Relaxed structures from a DFT study of GaMe3 adsorbed on bare diamond(100), with symmetric dimers (2×1)

They can include metastable forms and reference structures, such as a clean host or a free molecule. Learned potentials proposed many of the starting structures, and made any amorphous part.

A slab (C131GaH25), relaxed in r2SCAN+rVV10 with the first 64 atoms held:
157
Lattice="10.0616 0 0 0 10.0616 0 0 0 28" pbc="T T F"
H 0.001 0.067 5
H 2.516 0.067 5
H 5.032 0.066 5
H 7.547 0.067 5
H 0.001 2.549 5.038
H 2.516 2.549 5.038
H 5.032 2.549 5.038
H 7.547 2.549 5.038
H 0 5.096 5.001
H 2.516 5.096 5.001
H 5.031 5.096 5.001
H 7.546 5.096 5.001
H 0 7.579 5.038
H 2.516 7.579 5.038
H 5.031 7.579 5.038
H 7.546 7.579 5.038
C 0.001 0.481 6.013
C 2.516 0.481 6.013
C 5.032 0.481 6.013
C 7.547 0.481 6.013
C 0.001 2.103 6.038
C 2.516 2.103 6.038
C 5.032 2.103 6.038
C 7.547 2.103 6.038
C 0.001 5.511 6.014
C 2.516 5.511 6.014
C 5.031 5.511 6.014
C 7.547 5.511 6.014
C 0 7.133 6.038
C 2.516 7.133 6.038
C 5.031 7.133 6.038
C 7.547 7.133 6.038
C 1.258 0.115 6.818
C 3.774 0.115 6.818
C 6.289 0.115 6.818
C 8.805 0.115 6.818
C 1.258 5.146 6.818
C 3.774 5.146 6.818
C 6.289 5.146 6.818
C 8.804 5.146 6.818
C 1.258 2.451 6.853
C 3.774 2.451 6.853
C 6.289 2.451 6.853
C 8.805 2.451 6.853
C 1.258 7.481 6.852
C 3.774 7.481 6.853
C 6.289 7.481 6.853
C 8.804 7.481 6.853
C 1.258 3.819 7.641
C 3.774 3.819 7.641
C 6.289 3.819 7.641
C 8.804 3.819 7.641
C 1.258 8.85 7.641
C 3.774 8.85 7.641
C 6.289 8.85 7.641
C 8.804 8.85 7.641
C 1.258 1.255 7.83
C 3.774 1.255 7.829
C 6.289 1.255 7.83
C 8.805 1.255 7.829
C 1.258 6.286 7.829
C 3.774 6.286 7.83
C 6.289 6.286 7.83
C 8.804 6.286 7.83
C 0.003 3.821 8.562
C 2.513 3.823 8.567
C 5.028 3.82 8.56
C 7.547 3.821 8.559
C 2.512 8.848 8.569
C 5.035 8.85 8.571
C 10.059 8.845 8.569
C 7.548 8.85 8.569
C 0 1.257 8.676
C 2.519 1.259 8.676
C 5.034 1.254 8.683
C 7.544 1.257 8.677
C 0 6.289 8.683
C 2.513 6.289 8.686
C 5.034 6.292 8.684
C 7.548 6.294 8.684
C 0.001 2.565 9.431
C 2.517 2.565 9.434
C 5.03 2.563 9.434
C 7.546 2.564 9.431
C 2.503 7.586 9.455
C 5.043 7.601 9.454
C 7.557 7.6 9.455
C 10.052 7.585 9.455
C 2.521 0.018 9.588
C 5.039 0.008 9.608
C 7.545 0.015 9.595
C 10.06 0.014 9.586
C 0.002 5.043 9.596
C 5.025 5.04 9.587
C 7.548 5.043 9.586
C 2.508 5.051 9.609
C 1.259 2.569 10.267
C 3.773 2.566 10.271
C 6.288 2.563 10.266
C 8.804 2.566 10.264
C 1.224 7.587 10.309
C 3.773 7.596 10.275
C 6.323 7.603 10.309
C 8.805 7.594 10.317
C 1.267 0.018 10.509
C 3.779 0.012 10.539
C 8.794 0.01 10.52
C 3.767 5.046 10.54
C 6.28 5.04 10.51
C 8.815 5.048 10.522
C 6.302 0.005 10.561
C 1.244 5.053 10.563
C 1.26 1.379 11.309
C 3.775 1.375 11.325
C 6.292 1.374 11.324
C 8.802 1.373 11.313
C 1.255 3.71 11.349
C 6.287 3.705 11.334
C 8.806 3.712 11.339
C 3.765 6.408 11.322
C 6.284 6.403 11.268
C 8.8 6.411 11.303
C 1.263 8.746 11.293
C 3.781 8.739 11.346
C 8.809 8.739 11.324
C 3.772 3.71 11.351
C 1.209 6.418 11.401
C 6.337 8.729 11.421
C 2.515 1.845 12.007
C 7.549 1.847 12.003
C 5.033 1.85 12.002
C 10.06 1.853 11.984
C 2.514 3.222 12.018
C 5.032 3.227 12.023
C 7.548 3.219 12
C 10.06 3.225 12.019
C 2.504 6.893 12.006
C 5.031 6.866 11.991
C 5.043 8.243 12.02
C 2.516 8.271 12.007
C 7.518 6.653 12.087
C 0.028 8.489 12.105
C 9.986 6.842 12.23
C 7.622 8.295 12.241
H 6.601 5.037 13.234
H 0.907 0.062 13.251
C 7.32 5.834 13.402
C 0.228 9.293 13.427
H 8.217 5.337 13.787
H 9.386 9.754 13.843
Ga 8.803 7.56 13.908
H 6.842 6.433 14.187
H 0.745 8.695 14.186
C 8.767 7.526 15.864
H 8.917 6.505 16.215
H 7.8 7.884 16.218
H 9.55 8.161 16.274

A slab (C131GaH25), relaxed in r2SCAN+rVV10 with the first 64 atoms held:
157
Lattice="10.0616 0 0 0 10.0616 0 0 0 28" pbc="T T F"
H 0.001 0.067 5
H 2.516 0.067 5
H 5.032 0.066 5
H 7.547 0.067 5
H 0.001 2.549 5.038
H 2.516 2.549 5.038
H 5.032 2.549 5.038
H 7.547 2.549 5.038
H 0 5.096 5.001
H 2.516 5.096 5.001
H 5.031 5.096 5.001
H 7.546 5.096 5.001
H 0 7.579 5.038
H 2.516 7.579 5.038
H 5.031 7.579 5.038
H 7.546 7.579 5.038
C 0.001 0.481 6.013
C 2.516 0.481 6.013
C 5.032 0.481 6.013
C 7.547 0.481 6.013
C 0.001 2.103 6.038
C 2.516 2.103 6.038
C 5.032 2.103 6.038
C 7.547 2.103 6.038
C 0.001 5.511 6.014
C 2.516 5.511 6.014
C 5.031 5.511 6.014
C 7.547 5.511 6.014
C 0 7.133 6.038
C 2.516 7.133 6.038
C 5.031 7.133 6.038
C 7.547 7.133 6.038
C 1.258 0.115 6.818
C 3.774 0.115 6.818
C 6.289 0.115 6.818
C 8.805 0.115 6.818
C 1.258 5.146 6.818
C 3.774 5.146 6.818
C 6.289 5.146 6.818
C 8.804 5.146 6.818
C 1.258 2.451 6.853
C 3.774 2.451 6.853
C 6.289 2.451 6.853
C 8.805 2.451 6.853
C 1.258 7.481 6.852
C 3.774 7.481 6.853
C 6.289 7.481 6.853
C 8.804 7.481 6.853
C 1.258 3.819 7.641
C 3.774 3.819 7.641
C 6.289 3.819 7.641
C 8.804 3.819 7.641
C 1.258 8.85 7.641
C 3.774 8.85 7.641
C 6.289 8.85 7.641
C 8.804 8.85 7.641
C 1.258 1.255 7.83
C 3.774 1.255 7.829
C 6.289 1.255 7.83
C 8.805 1.255 7.829
C 1.258 6.286 7.829
C 3.774 6.286 7.83
C 6.289 6.286 7.83
C 8.804 6.286 7.83
C 0.001 3.821 8.563
C 2.515 3.821 8.562
C 5.032 3.821 8.562
C 7.547 3.821 8.562
C 5.037 8.848 8.572
C 7.543 8.848 8.571
C 10.058 8.849 8.569
C 2.518 8.851 8.566
C 0.001 1.257 8.679
C 2.515 1.258 8.678
C 5.032 1.257 8.678
C 7.547 1.257 8.677
C 2.517 6.289 8.681
C 5.035 6.292 8.686
C 7.544 6.291 8.685
C 10.06 6.29 8.684
C 0.001 2.564 9.435
C 2.516 2.564 9.436
C 5.031 2.564 9.434
C 7.547 2.564 9.433
C 2.526 7.594 9.444
C 5.046 7.593 9.461
C 7.534 7.592 9.459
C 10.05 7.593 9.451
C -0.001 0.014 9.596
C 2.516 0.016 9.594
C 5.033 0.014 9.594
C 7.545 0.015 9.593
C 0 5.044 9.596
C 2.516 5.042 9.594
C 5.033 5.043 9.594
C 7.546 5.043 9.593
C 1.258 2.566 10.271
C 3.774 2.566 10.271
C 6.288 2.566 10.268
C 8.805 2.566 10.268
C 1.261 7.596 10.269
C 3.797 7.596 10.29
C 6.295 7.594 10.338
C 8.773 7.594 10.302
C 1.259 0.015 10.537
C 3.772 0.014 10.529
C 6.291 0.011 10.531
C 8.803 0.011 10.531
C 1.258 5.043 10.537
C 3.772 5.043 10.529
C 6.292 5.046 10.532
C 8.803 5.046 10.532
C 1.258 1.376 11.325
C 3.774 1.374 11.323
C 6.288 1.375 11.317
C 8.805 1.375 11.319
C 3.774 3.71 11.348
C 6.288 3.71 11.342
C 8.805 3.709 11.344
C 1.259 6.405 11.319
C 3.793 6.402 11.308
C 6.291 6.405 11.335
C 8.784 6.411 11.317
C 1.259 8.742 11.344
C 3.793 8.744 11.334
C 8.785 8.737 11.339
C 1.258 3.709 11.35
C 6.291 8.744 11.358
C -0.001 1.848 12.005
C 2.517 1.848 12.006
C 5.032 1.848 12.003
C 7.546 1.85 11.995
C -0.001 3.225 12.021
C 2.517 3.225 12.022
C 5.032 3.225 12.019
C 7.546 3.223 12.011
C 2.526 6.875 11.985
C 10.058 6.879 11.989
C 2.526 8.26 12
C 10.058 8.257 12.004
C 5.027 6.722 12.123
C 5.027 8.411 12.143
C 7.548 6.745 12.175
C 7.549 8.395 12.189
H 7.604 0.055 13.5
H 7.493 5.02 13.492
C 7.628 6.102 13.549
C 7.64 9.026 13.567
Ga 4.762 7.542 13.884
H 8.603 6.3 13.999
H 8.578 8.746 14.05
H 6.872 6.466 14.25
H 6.825 8.74 14.237
C 4.452 7.518 15.792
H 3.403 7.763 15.963
H 4.66 6.533 16.205
H 5.069 8.267 16.289

The free adsorbate (C3GaH9), relaxed in r2SCAN+rVV10:
13
C3GaH9
Ga -0.007 0.003 -0.019
C -0.115 0.08 1.938
H -0.195 -0.915 2.379
H -1.019 0.626 2.222
H 0.734 0.598 2.384
C 1.107 1.306 -0.969
H 0.992 1.263 -2.052
H 2.16 1.129 -0.731
H 0.88 2.321 -0.634
C -1 -1.382 -0.987
H -1.9 -1.69 -0.453
H -1.273 -1.071 -1.996
H -0.365 -2.269 -1.084
